Calculated properties

Within PBEsol, the band of the Si-O stretch of O bonded to Ga and Si (mixed with the Ga-O stretch of O bonded to Ga and Si; one mode per cell) at the reacting site after the step O-H* + SiMe3(NMe2) → O-SiMe3* + HNMe2 on GaAs(110) passivated with one OH group on every outermost Ga and one H atom on every outermost As (cell area 1.4 nm²) (remark: not checked against measurements; the product may have lower forms) is found to have an infrared intensity (per cell, field normal to the surface) of 200 km/mol.
Within PBEsol, ZrO2, tetragonal, S.G. P42/nmc, cation sites 6.25% Mg and 12.5% Nb (zero pressure, one Zr26Nb4Mg2O64 SQS) (remark: the same calculation in r2SCAN+rVV10 missed its lab check) is found to have a mean static permittivity (at fixed strain) of 55.6, a lowest principal static permittivity (at fixed strain) of 20.3, a middle principal static permittivity (at fixed strain) of 66.1 and a highest principal static permittivity (at fixed strain) of 80.3.
Cu on Ga's site in beta-Ga2O3 (space group C2/m) (octahedral Ga site, neutral, 2 unpaired electrons) was studied in HSE06 (partly with r²SCAN force constants) + T-matrix (remark: not checked against measurements; leaves out scattering by the defect's spin or reorientation), where its lowest resonant phonon-scattering frequency (sharp or broad, from the scattering phase shifts) equals 5.1 THz.
Within RPBE//r²SCAN+rVV10, the etch step (*O)3SiF + PF5(g) → (*O)2SiF2 + *OPF4 (PF5 breaking the Si-O back bond) on amorphous SiO2 slab terminated with OH at an areal density of 4.1 nm⁻² (Si site with initial bond lengths Si-F 1.58 Å and Si-O 1.60, 1.61, 1.63 Å, breaking the 1.60 Å bond, 1.45 nm² cell) (remark: not checked against measurements; one patch of a glass that a learned potential made; one site of one small amorphous model; the reference surface relaxed to a lower form; the surface is metastable, as it has a lower form) is found to have an adsorption energy before reaction (negative if bound) of 0.24 eV, a reaction energy (from the separated reactants to the product) of 1.09 eV and a reaction energy (from the separated reactants to the product, at the best site found) of -0.63 eV.
Within optB88-vdW//rev-vdW-DF2, NO adsorbed on Rh(111) precovered with 1.3 hfac per nm² (1.57 nm² cell, hfac: hexafluoroacetylacetonate) (remark: the same calculation in rev-vdW-DF2 missed its lab check on clean surfaces; the clean surface's cell may differ in width) is found to have a change in adsorption energy from the clean surface (positive if weaker) of 0.01 eV.
Within r²SCAN, an O atom (bonded to 1 In, 1 Ga and 1 Zn; 3.42 Å from the defect) at an O vacancy (charge +2; the missing O was bonded to 1 In, 1 Ga and 1 Zn; nearest metals Ga at 2.0 Å, Zn at 2.3 Å, In at 2.8 Å, Ga at 3.1 Å and Zn at 3.1 Å) in In-Ga-Zn oxide (amorphous, 1:4:1 metal atomic ratio) (remark: not checked against measurements; a learned potential made the glass; includes a lasting rearrangement of the glass; without the cell's charged background, about 0.2 eV higher per unit of positive charge; with the core hole its sign may differ) is found to have an initial-state O 1s binding-energy shift (relative to its element's mean in the defect-free film) of 0.32 eV and an initial-state O 1s binding-energy shift (relative to the same atom without the defect) of 0.34 eV.
Interstitial Zr in monoclinic ZrO2 (space group P2_1/c) (total magnetic moment 0 μB for q = 0 and 1 μB for q = -1, metastable configuration at q = 0) was studied in HISS (remark: a lower electronic state was found; one vibration describes it poorly; the host also self-traps holes; such values missed their lab check), where its emission width at 0 K (hole capture at charge -1) equals 0.38 eV.
Within HSE06-D3(BJ)//r²SCAN+rVV10, the reaction Mg* + 2 F* + SiCl4(g) → Mg vacancy + MgFCl(g) + SiFCl3(g) at a top Mg atom (originally bonded to 3 O and 3 F) on fluorinated MgO(111), with 13.1 F per nm² (1.22 nm² cell) (remark: r2SCAN+rVV10 missed its lab check on which materials etch) is found to have an overall reaction energy per atom removed of 6.43 eV.
Within r²SCAN, polar orthorhombic (Pca21) ZrO2 with Ga on 9.38% of the cation sites and V on 9.38% of the cation sites (no applied stress, random alloy modelled by one Zr26Ga3V3O64 SQS, single-domain, axis convention: 1 the longest axis, 3 parallel to P on the fluorite-referenced branch) (remark: not checked against measurements; the polar phase is strongly distorted) is found to have a piezoelectric constant e33 of -1.24 C/m², a piezoelectric constant e31 of -4.27 C/m², a piezoelectric constant e32 of -2.07 C/m², a piezoelectric constant e15 of -1.00 C/m² and a piezoelectric constant e24 of 0.74 C/m².
Within PBEsol, an isolated Mn adatom on the clean (001) surface of tetragonal β-Mo2N-type W2N (reactive adsorption included) (remark: the same calculation in r2SCAN+rVV10 missed its lab check; it reacts with the surface, and a lower structure may well be missing; the surface is metastable, as it has a lower form) is found to have a binding energy against the free atom (positive if bound) of 4.51 eV.
Within HSE06, substitutional Ca on the Sn site in rutile SnO2 (space group P4_2/mnm) (charge +1, spin 3/2, about Cs symmetry, nucleus: Sn with 6 O at 2.00 to 2.13 Å, 2.13 Å from the atom with the most spin) (remark: the ground state is unsure; the isotropic part lacks core polarization) is found to have a principal ¹¹⁹Sn hyperfine value (smallest in size) of 45.7 MHz, a principal ¹¹⁹Sn hyperfine value (middle in size) of 47.3 MHz and a principal ¹¹⁹Sn hyperfine value (largest in size) of 51.4 MHz.
a freestanding Ga2O3 membrane with (100) faces and 6 cation layers, taken from the β polymorph (C2/m) (indexed on a 12.2 × 3.0 × 5.8 Å cell, 2×1 cell, bare, doped with 1 Sn for Ga and 1 N for O per 35 Å² cell, dopants in the second cation layer) was studied in r²SCAN+rVV10 (remark: not checked against measurements), where its mean change on doping in the bond vectors of cation layer 1 (counted from the face near the dopants) equals 0.02 Å, its mean change on doping in the bond vectors of cation layer 2 (counted from the face near the dopants) equals 0.10 Å, its mean change on doping in the bond vectors of cation layer 3 (counted from the face near the dopants) equals 0.07 Å, its mean change on doping in the bond vectors of cation layer 4 (counted from the face near the dopants) equals 0.02 Å, its mean change on doping in the bond vectors of cation layer 5 (counted from the face near the dopants) equals 0.01 Å and its mean change on doping in the bond vectors of cation layer 6 (counted from the face near the dopants) equals 0.00 Å.
Within r²SCAN with a full core hole, an O atom (neighbours Zn at 2.02 Å (which has 4 O), In at 2.06 Å (5 O), In at 2.16 Å (4 O), In at 2.24 Å (6 O)) in amorphous In-Zn oxide (In:Zn = 2:1) (defect-free, quenched sample 1, 1 eV broadening, energy scale calibrated to ZnO's measured peak) (remark: such values missed their lab check; a learned potential made the glass) is found to have an onset of the O K-edge absorption (where the cross-section reaches 0.25 Mb) of 531.64 eV, a centroid of the O K-edge absorption (over 528 to 548 eV) of 538.32 eV, a peak energy of the O K-edge absorption (1st of 3 peaks) of 533.0 eV, a peak energy of the O K-edge absorption (2nd of 3 peaks) of 537.3 eV and a peak energy of the O K-edge absorption (3rd of 3 peaks) of 539.3 eV.
Within RPBE, Nb3 cluster on Al(111) (minimum-energy configuration found, non-reacted with the surface) (remark: the same calculation in r2SCAN+rVV10 missed its lab check) is found to have a binding energy per atom against isolated adatoms (positive if bound) of 1.39 eV, an energy per atom relative to the bulk metal of 1.40 eV and a binding energy per atom against free atoms (positive if bound) of 4.98 eV.
Within PBEsol on HSE06 geometries, Au on Si's site next to interstitial Cr in diamond cubic Si (space group Fd-3m) (charge -1, spin 2, about Cs symmetry, nucleus: Si with 3 Si at 2.34 to 2.36 Å, 1 Au at 2.48 Å and 1 Cr at 2.68 Å, 2.68 Å from the atom with the most spin, mean of 2 alike) (remark: not a gapped ground state in this method; sensitive to the k-mesh) is found to have a net spin on the atom (in its Voronoi cell) of -0.018 electrons.
The recoil ejection of HfCl3 from the surface of m-HfO2(-111) surface, modified from bare by replacing O with 2 Cl (5.3 nm⁻²) (centre-of-mass kick of 1.694 eV on HfCl3 along the outward normal, anchored by 3 Hf-Cl bonds, Hf 1.59 Å under the highest atom, 1.31 nm² cell, 0 K, one trajectory, fragment defined as the kicked atoms plus attached ligands, excluding any that came off) was studied in r²SCAN molecular dynamics (remark: may be off, as the trajectory didn't conserve energy well), where its force pulling the departing fragment back (at 53.04 fs) equals 2.12 eV/Å, its force pulling the departing fragment back (at 155.04 fs) equals 0.21 eV/Å, its force pulling the departing fragment back (at 371.03 fs) equals 0.72 eV/Å and its force pulling the departing fragment back (at 572.03 fs) equals -0.10 eV/Å.
Within PBEsol, Ni3Si (space group Pm-3m) (L12 structure, in shear on (111) along [11-2], other stresses relaxed) (remark: the same calculation in r2SCAN missed its lab check; in r2SCAN an instability sets in before the peak) is found to have an ideal shear strength (first peak of the true stress) of 8.72 GPa.
the gas-phase dissociative ionization of ScCl3(py) forming pyridine⁺ and neutral ScCl3 plus 2 e⁻ (py: pyridine) was studied in PBE0-D3(BJ)//ωB97X-D3(BJ) (remark: not checked against measurements), where its thermochemical threshold energy at 0 K equals 10.66 eV.
Within LDA, polar o-ZrO2 with 6.25% of the cations replaced by Ho and 1.56% of the O sites left vacant as compensation (zero external stress, single Zr30Ho2O63 SQS cell, lowest-lying free (unconstrained) switching path found, 32-f.u. cell) (remark: not checked against measurements) is found to have a switching barrier of 22.6 meV per formula unit.
Within r²SCAN, an O atom (bonded to 2 In and 2 Zn; to 1 In and 2 Zn without the defect; 2.60 Å from the defect) at an O vacancy holding two H (charge 0; as two H on metals; the missing O was bonded to 2 In and 2 Zn; nearest metals In at 2.1 Å, Zn at 2.2 Å, Zn at 2.4 Å, In at 2.8 Å and Zn at 3.0 Å) in amorphous oxide of In and Zn in the atomic ratio 1:2 (remark: not checked against measurements; a learned potential made the glass; includes a lasting rearrangement of the glass; with the core hole its sign may differ) is found to have an initial-state O 1s binding-energy shift (relative to its element's mean in the defect-free film) of 0.07 eV and an initial-state O 1s binding-energy shift (relative to the same atom without the defect) of 0.09 eV.
the formation of [Hf(HPO4)2(OH)(H2O)2]⁻ from aqueous [Hf(HPO4)(H2PO4)(OH)(H2O)3] with release of H2O and H⁺ (ligand, in any protonation state: phosphate) was studied in r²SCAN-D4/SMD//B3LYP-D4 with no outer waters and a literature proton hydration energy (remark: the same calculation in ωB97M-V/SMD missed its lab check; the method's mean absolute error on like measurements is 4.0 log units), where its pKa at 25 °C equals 1.4.
Within r²SCAN ΔSCF on r²SCAN+rVV10 geometries, a C atom (bonded to H and 2 C, and to Ru of the surface; one of 5 alike) of intact adsorbed benzaldehyde on bare Ru(0001) (coverage 0.99 per nm²) (remark: not checked against measurements) is found to have a core-level C 1s binding-energy shift (relative to C bonded to H and 2 C in gaseous benzaldehyde, a mean over 5 such atoms, after adding the adsorbate-free surface's work function) of -1.37 eV, an initial-state part of the C 1s shift (relative to C bonded to H and 2 C in gaseous benzaldehyde, a mean over 5 such atoms, after adding the adsorbate-free surface's work function) of 1.35 eV and a final-state (screening) part of the C 1s shift (relative to C bonded to H and 2 C in gaseous benzaldehyde, a mean over 5 such atoms, after adding the adsorbate-free surface's work function) of -2.72 eV.
Within transition-state theory on r²SCAN+rVV10, the Al adatom on single-layer 1T-HfS2 (remark: this method missed its lab check on barriers; may depend on the cell and k-mesh; only a scale, as the barrier is under 3 kT) is found to have a rate per path of hopping in the easiest direction (400 °C) of 1.9e+11 s⁻¹.
β-Si3N4(0001) with 6.0 OH and 6.0 NH per nm², after adsorbing 1.3 HF per nm² (1.50 nm² cell) was studied in r²SCAN+rVV10 (remark: a rebuilt layer, which a real surface needn't reach; from a provisional projection; the starting surface has a lower form), where its mean H-N ICOHP (added H bonded to 1 N) equals -8.75 eV and its mean H-N bond order ICOBI (added H bonded to 1 N) equals 0.87.